Calculated properties

trigonal gallium aluminum phosphide (GaAl2P3) [P3m1, no. 156], -1.2% (0001) biaxial strain by r2SCAN meta-GGA -> lowest optical phonon frequency at Γ (imaginary shown as negative) 87.89 cm⁻¹, lattice thermal conductivity at 300 K, averaged over x, y and z 53.81 W m⁻¹ K⁻¹, lattice thermal conductivity perpendicular to the c axis at 300 K 61.07 W m⁻¹ K⁻¹, c-axis κ_lat at 300 K 39.28 W m⁻¹ K⁻¹, mean κ_lat of the monoisotopic crystal at T = 300 K 55.21 W m⁻¹ K⁻¹
rhombohedral Mg3BeSe2Te2 [R3m, no. 160] by r2SCAN meta-GGA -> lowest optical phonon frequency at Γ (imaginary shown as negative) 37.77 cm⁻¹
Ge3Ga3Sb3SeS2 [P31m], -2% uniaxial strain along [11-20] by HSE06+D3(BJ) -> lowest optical phonon frequency at Γ (imaginary shown as negative) 54.54 cm⁻¹
K2CaCl4 [C2/m], +2% biaxial strain in the (010) plane by DFT (PBEsol) -> lowest optical phonon frequency at Γ (imaginary shown as negative) 70.70 cm⁻¹, one-third of the trace of the high-frequency dielectric tensor 2.587, directionally averaged long-wavelength refractive index 1.609
Cu3Au-type Mn3Ge, -1% (001) biaxial strain by r2SCAN meta-GGA -> lowest optical phonon frequency at Γ (imaginary shown as negative) 181.7 cm⁻¹
ScMoV4 [F-43m] by PET-OMat-S (machine-learned potential) -> lowest optical phonon frequency at Γ (imaginary shown as negative) 134.3 cm⁻¹
Cd3SSeTe [Imm2] by PET-OMat-S (machine-learned potential) -> lowest optical phonon frequency at Γ (imaginary shown as negative) 35.43 cm⁻¹, lattice thermal conductivity at 300 K, averaged over x, y and z 4.234 W m⁻¹ K⁻¹, mean κ_lat of the monoisotopic crystal at T = 300 K 4.299 W m⁻¹ K⁻¹
GaAl3As3Sb [R3m] by GFN1-xTB (tight binding) -> lowest optical phonon frequency at Γ (imaginary shown as negative) 25.53 cm⁻¹
tetragonal MgGa2SiN4 [I-42m, no. 121], under an applied pressure of 9 GPa by r2SCAN meta-GGA -> lowest optical phonon frequency at Γ (imaginary shown as negative) 218.2 cm⁻¹, one-third of the trace of the high-frequency dielectric tensor 4.680, directionally averaged long-wavelength refractive index 2.163, extraordinary minus ordinary refractive index 0.017
L10 AuCu, under uniaxial strain of -2.4% in the [001] direction, other dimensions fixed by r2SCAN meta-GGA -> lowest optical phonon frequency at Γ (imaginary shown as negative) 150.2 cm⁻¹
trigonal Sc3As2Bi [P-3m1, no. 164] by r2SCAN meta-GGA -> lowest optical phonon frequency at Γ (imaginary shown as negative) 89.75 cm⁻¹
monoclinic barium silver gold fluoride (BaAgAuF6) [C2, no. 5], +6.75% shear deformation between [001] and [010] by SevenNet-l3i5 (machine-learned potential) -> lowest optical phonon frequency at Γ (imaginary shown as negative) 47.24 cm⁻¹
α-PbO, +0.8% uniaxial deformation along [100] by r²SCAN+rVV10 -> lowest optical phonon frequency at Γ (imaginary shown as negative) 85.96 cm⁻¹
rhombohedral lutetium zirconium nitride (Lu2ZrN2) [R-3m, no. 166] by rVV10 -> lowest optical phonon frequency at Γ (imaginary shown as negative) 76.24 cm⁻¹
tetragonal intermetallic ZrPt2Zn [P4/mmm, no. 123] by BLYP -> lowest optical phonon frequency at Γ (imaginary shown as negative) -46.16 cm⁻¹
tetragonal intermetallic MoPt3 [I4/mmm, no. 139] by DFT (PBEsol) -> lowest optical phonon frequency at Γ (imaginary shown as negative) 126.8 cm⁻¹